Simulation summary

Calculations on CuPdLa₂ [Amm2, no. 38] with r2SCAN meta-GGA yield a states at the Fermi level per eV per atom of its element (La 5d) of 1.34, a states at the Fermi level per eV per atom of its element (La 4f) of 0.12, a states at the Fermi level per eV per atom of its element (Pd 4d) of 0.13 and a states at the Fermi level per eV per atom of its element (Cu 3d) of 0.10.

Calculations on KFeUSe3 [Cmcm] with r2SCAN+rVV10 yield a states at the Fermi level per eV per atom of its element (Fe 3d) of 0.78, a states at the Fermi level per eV per atom of its element (U 6d) of 0.20, a states at the Fermi level per eV per atom of its element (U 5f) of 0.75 and a states at the Fermi level per eV per atom of its element (Se 4p) of 0.054.

Calculations on Ni₂TbP₂ [I4/mmm, no. 139] with r2SCAN meta-GGA yield a states at the Fermi level per eV per atom of its element (Tb 5d) of 0.29, a states at the Fermi level per eV per atom of its element (Ni 3d) of 0.38 and a states at the Fermi level per eV per atom of its element (P 3p) of 0.19.

With r2SCAN meta-GGA, we obtain for Sn₄In₂Mg₃ [C2/m, no. 12] a states at the Fermi level per eV per atom of its element (In 5s) of 0.15, a states at the Fermi level per eV per atom of its element (In 5p) of 0.35, a states at the Fermi level per eV per atom of its element (Sn 5s) of 0.084 and a states at the Fermi level per eV per atom of its element (Sn 5p) of 0.44.

Calculations on Mo₅Nb [C2/m, no. 12] with r2SCAN meta-GGA yield a states at the Fermi level per eV per atom of its element (Nb 4d) of 0.39 and a states at the Fermi level per eV per atom of its element (Mo 4d) of 0.43.

With r2SCAN meta-GGA, we obtain for Ir₂RhHf [P4/mmm, no. 123] a states at the Fermi level per eV per atom of its element (Hf 5d) of 0.34, a states at the Fermi level per eV per atom of its element (Rh 4d) of 0.60 and a states at the Fermi level per eV per atom of its element (Ir 5d) of 0.69.

Calculations on Ir₄ScLa₂As₃ [P4̄m2, no. 115] with r2SCAN meta-GGA yield a states at the Fermi level per eV per atom of its element (La 5d) of 0.60, a states at the Fermi level per eV per atom of its element (La 4f) of 0.091, a states at the Fermi level per eV per atom of its element (Sc 3d) of 0.63, a states at the Fermi level per eV per atom of its element (Ir 5d) of 0.31, a states at the Fermi level per eV per atom of its element (As 4s) of 0.025 and a states at the Fermi level per eV per atom of its element (As 4p) of 0.20.

With r2SCAN meta-GGA, we obtain for AlGaCu₄TiSc [P4/mmm, no. 123] a states at the Fermi level per eV per atom of its element (Sc 3d) of 0.44, a states at the Fermi level per eV per atom of its element (Ti 3d) of 0.65, a states at the Fermi level per eV per atom of its element (Cu 3d) of 0.063, a states at the Fermi level per eV per atom of its element (Ga 4s) of 0.013, a states at the Fermi level per eV per atom of its element (Ga 4p) of 0.16 and a states at the Fermi level per eV per atom of its element (Al 3p) of 0.18.

Calculations on Re₂₄Zr₅ [I4̄3m, no. 217] with r2SCAN meta-GGA yield a states at the Fermi level per eV per atom of its element (Zr 4d) of 0.52 and a states at the Fermi level per eV per atom of its element (Re 5d) of 0.77.

Calculations on MgSr₈ [I4/mmm, no. 139] with r2SCAN meta-GGA yield a states at the Fermi level per eV per atom of its element (Sr 4d) of 0.90.

With r2SCAN meta-GGA, we obtain for RuNiCr₂ [P4/mmm, no. 123] a states at the Fermi level per eV per atom of its element (Cr 3d) of 1.00, a states at the Fermi level per eV per atom of its element (Ni 3d) of 0.51 and a states at the Fermi level per eV per atom of its element (Ru 4d) of 1.10.

With r2SCAN meta-GGA, we obtain for AlZn₃Sr₂Si₄ [P4̄m2, no. 115] a states at the Fermi level per eV per atom of its element (Sr 4d) of 0.14, a states at the Fermi level per eV per atom of its element (Zn 3d) of 0.009, a states at the Fermi level per eV per atom of its element (Al 3p) of 0.11 and a states at the Fermi level per eV per atom of its element (Si 3p) of 0.16.

Calculations on VRh [P4/mmm] with r2SCAN meta-GGA yield a states at the Fermi level per eV per atom of its element (V 3d) of 1.46 and a states at the Fermi level per eV per atom of its element (Rh 4d) of 0.40.

With r2SCAN+rVV10, we obtain for Cu₂RhBa₈ [C2/m, no. 12] a states at the Fermi level per eV per atom of its element (Ba 5d) of 0.62, a states at the Fermi level per eV per atom of its element (Rh 4d) of 0.10 and a states at the Fermi level per eV per atom of its element (Cu 3d) of 0.033.

Calculations on MnCr₃Hf₂ [C2/m, no. 12] with r2SCAN meta-GGA yield a states at the Fermi level per eV per atom of its element (Hf 5d) of 0.59, a states at the Fermi level per eV per atom of its element (Cr 3d) of 0.57 and a states at the Fermi level per eV per atom of its element (Mn 3d) of 0.65.

With r2SCAN meta-GGA, we obtain for InRh₃Ca₂ [R3̄m, no. 166] a states at the Fermi level per eV per atom of its element (Ca 3d) of 0.14, a states at the Fermi level per eV per atom of its element (Rh 4d) of 0.70, a states at the Fermi level per eV per atom of its element (In 5s) of 0.056 and a states at the Fermi level per eV per atom of its element (In 5p) of 0.35.